DFT results

r²SCAN+rVV10 gives monoclinic GeSeTh (P21/m, no. 11) a density of 8.79 g/cm³, a cohesive energy of 5.83 eV/atom and a states at Fermi level of 0.113 per eV per atom. As measured, GeSeTh (P4/nmm) has a density of 8.75 g/cm³ (experimental density).
r2SCAN gives γ-Nb4N3 (I4/mmm) a density of 8.25 g/cm³, an energy above competing phases of 80 meV/atom, a cohesive energy of 6.86 eV/atom and a states at Fermi level of 0.35 per eV per atom. Measurements on NbN0.75 (alloy, tetragonal, I4/mmm) find a density of 8.32 g/cm³ (300 K, 42.9 at.% N).
r2SCAN gives orthorhombic GeMnPt (Pnma, no. 62) a density of 11.04 g/cm³, an energy above competing phases of 21 meV/atom, a cohesive energy of 4.75 eV/atom and a states at Fermi level of 0.29 per eV per atom.
r2SCAN gives IrGaGe3 (P3121) a density of 9.13 g/cm³, a cohesive energy of 4.49 eV/atom and a states at Fermi level of 0.327 per eV per atom.
r2SCAN gives rhombohedral Ga4Rh3 (R-3m, no. 166) a density of 9.42 g/cm³, an energy above competing phases of 33 meV/atom, a cohesive energy of 4.59 eV/atom and a states at Fermi level of 0.45 per eV per atom.
r²SCAN+rVV10 gives rhombohedral CI12Zr6 (R-3, no. 148) a density of 5.60 g/cm³, an energy above competing phases of -4 meV/atom and a cohesive energy of 4.32 eV/atom.
r²SCAN+rVV10 predicts that cubic LiNaPtSb (F-43m, no. 216) has a density of 8.30 g/cm³ and a states at Fermi level of 0.352 per eV per atom.
r2SCAN gives TiNbRe2 (Fm-3m) a density of 13.65 g/cm³, an energy above competing phases of -13 meV/atom, a cohesive energy of 6.99 eV/atom and a states at Fermi level of 0.49 per eV per atom.
r²SCAN+rVV10 gives BaAgScTe3 (Pnma) a density of 6.06 g/cm³, an energy above competing phases of -17 meV/atom and a cohesive energy of 4.22 eV/atom.
r²SCAN+rVV10 gives tetragonal HfPbPd (P4mm, no. 99) a density of 12.61 g/cm³, an energy above competing phases of 159 meV/atom, a cohesive energy of 5.11 eV/atom and a states at Fermi level of 0.69 per eV per atom.
r2SCAN gives orthorhombic F7HgTa (Cmcm, no. 63) a density of 5.27 g/cm³, an energy above competing phases of 6 meV/atom and a cohesive energy of 4.48 eV/atom.
r2SCAN predicts that hexagonal ditantalum nitride (P-31m, no. 162) has a density of 15.67 g/cm³, an energy above competing phases of -111 meV/atom, a cohesive energy of 7.94 eV/atom and a states at Fermi level of 0.29 per eV per atom. Experimentally, Ta2N (P63/mmc) has a cohesive energy of 7.98 eV per atom (atomization enthalpy at 298 K, thermochemical cycle). Experimentally, Ta2N (hexagonal) has a density of 15.86 g/cm³.
r2SCAN gives trigonal Mn3Ni4Sb3 (P3m1, no. 156) a density of 8.05 g/cm³, an energy above competing phases of 48 meV/atom, a cohesive energy of 3.89 eV/atom and a states at Fermi level of 0.34 per eV per atom.
r²SCAN+rVV10 gives Pb2HgO2I2 (C2/m) a density of 8.34 g/cm³, an energy above competing phases of -36 meV/atom and a cohesive energy of 3.13 eV/atom.
r2SCAN gives CaLu2O4 (Fd-3m) a density of 7.20 g/cm³, an energy above competing phases of 36 meV/atom and a cohesive energy of 6.80 eV/atom. As measured, CaLu2O4 (CaFe2O4 type, Pnma) has a density of 8.09 g/cm³ (single crystal, X-ray diffraction).
r²SCAN+rVV10 predicts that orthorhombic BrCdCl (Pnma, no. 62) has a density of 4.78 g/cm³, an energy above competing phases of 12 meV/atom and a cohesive energy of 2.60 eV/atom.
r2SCAN predicts that CaAl2Se4 (Cccm) has a density of 3.83 g/cm³ and a cohesive energy of 4.17 eV/atom.
r2SCAN predicts that orthorhombic CaO6SrTi2 (Pmn21, no. 31) has a density of 4.58 g/cm³, an energy above competing phases of 14 meV/atom and a cohesive energy of 6.47 eV/atom.
r2SCAN gives hexagonal Gd2O3 (P-3m1) a density of 8.48 g/cm³, an energy above competing phases of 30 meV/atom and a cohesive energy of 7.00 eV/atom. In the lab, Gd2O3 (cubic, Ia-3) shows a density of 7.41 g/cm³.
r2SCAN gives tetragonal CeCo2Ge2 (I4/mmm, no. 139) a density of 8.10 g/cm³, an energy above competing phases of -33 meV/atom, a cohesive energy of 4.78 eV/atom and a states at Fermi level of 0.78 per eV per atom.
r2SCAN predicts that hexagonal Si3V3W2 (P63/mcm, no. 193) has a density of 8.72 g/cm³, an energy above competing phases of 183 meV/atom, a cohesive energy of 5.79 eV/atom and a states at Fermi level of 0.51 per eV per atom.
r2SCAN gives cubic Ba2IrO6Ta (Fm-3m, no. 225) a density of 9.24 g/cm³, an energy above competing phases of 15 meV/atom and a cohesive energy of 6.29 eV/atom.
r2SCAN gives Th3P4-type La3S4 a density of 5.39 g/cm³, a cohesive energy of 5.84 eV/atom and a states at Fermi level of 0.937 per eV per atom. Experiment gives it a density of 5.34 g/cm³ (pycnometry) and a cohesive energy of 971.2 kcal/mol.
vdW-DF3-opt2 predicts that rhombohedral Ac2BiI2 (R-3m, no. 166) has a density of 7.12 g/cm³, an energy above competing phases of 12 meV/atom and a states at Fermi level of 0.37 per eV per atom.
r2SCAN gives zircon-type tantalum borate a density of 8.00 g/cm³, an energy above competing phases of -68 meV/atom and a cohesive energy of 7.18 eV/atom. When it is measured, the density is 7.86 g/cm³ (behierite).
r2SCAN predicts that cubic Ni4TmZn (F-43m, no. 216) has a density of 9.96 g/cm³, an energy above competing phases of -17 meV/atom and a states at Fermi level of 0.56 per eV per atom.
r2SCAN gives tetragonal As5Cu4Zr2 (I4/mmm, no. 139) a density of 7.45 g/cm³, an energy above competing phases of 35 meV/atom, a cohesive energy of 4.24 eV/atom and a states at Fermi level of 0.22 per eV per atom.
r2SCAN gives CuIrO2 (R-3m) a density of 9.78 g/cm³ and a cohesive energy of 4.74 eV/atom.
r2SCAN predicts that orthorhombic Al6Cr (Cmcm, no. 63) has a density of 3.23 g/cm³, an energy above competing phases of 80 meV/atom, a cohesive energy of 3.61 eV/atom and a states at Fermi level of 0.40 per eV per atom.
r2SCAN predicts that tetragonal BNNiNp (P4/nmm, no. 129) has a density of 11.51 g/cm³, an energy above competing phases of -48 meV/atom, a cohesive energy of 6.02 eV/atom and a states at Fermi level of 0.54 per eV per atom.
r2SCAN predicts that InAl3N4 (Pm) has a density of 4.53 g/cm³ and a cohesive energy of 5.25 eV/atom.
r²SCAN+rVV10 gives cubic Cs3H4K (I-43m, no. 217) a density of 3.60 g/cm³, an energy above competing phases of 37 meV/atom and a cohesive energy of 1.84 eV/atom.